DFT results

compound	space group	theory	remark	net spin moment [μB/atom]
Co2MnB	Cmcm, orthorhombic	r2SCAN meta-GGA	-	1.47
Zn2Pt2Cr	I4mm, tetragonal	DFT (PBE)	-	0.00
Sn2Hg2Ba	P4/nmm, tetragonal	r2SCAN meta-GGA	-	0.00
MoLiO2	Pmmn, orthorhombic	r²SCAN+U	-	0.00
Sn2Cu2Ca	P4/nmm, tetragonal	r2SCAN meta-GGA	-	0.00
Sr3Cr2W2O12	R-3m	r2SCAN meta-GGA	-	0.00
CuHo2KSe4	Cmcm, orthorhombic	r2SCAN meta-GGA	4f moments left out	0.00
NiTeI6	R3, rhombohedral	r²SCAN+rVV10	-	0.00
BiCu2I5	I4/m	r²SCAN+rVV10	-	0.00
NiTaB	Cmcm, orthorhombic	r²SCAN+rVV10	-	0.00
CsRb2YBr6	P21	r²SCAN+rVV10	-	0.00
CuCO2F	I-42m, tetragonal	r²SCAN+D4	-	0.00
brucite magnesium hydroxide	P-3m1, trigonal	vdW-DF-cx	-	0.00
TaGaBa2O6	Fm-3m, cubic	DFT (PBE)	-	0.00
chlorine nitrate	Cmc21, orthorhombic	rev-vdW-DF2	-	0.00
Zr3Co4Sn	Im-3m	r2SCAN meta-GGA	-	0.51
AgLaCaS3	C2/m, monoclinic	r²SCAN+rVV10	-	0.00
Be2Ta5TiB	Fmm2, orthorhombic	r2SCAN meta-GGA	-	0.00
Cs2NiI4	P4/mmm	r²SCAN+rVV10	-	0.00
Cr3O7Se2F5	P1, triclinic	r²SCAN+rVV10	-	0.00
Cu2SrO2	I4/mmm, tetragonal	r2SCAN meta-GGA	-	0.00
Bi2EuO4	C2/m, monoclinic	r²SCAN+rVV10	the magnetic order is undecided	0.97
PbTa(BF4)F6	P1	r²SCAN+rVV10	-	0.00
3R-silver indium oxide	-	r2SCAN meta-GGA	-	0.00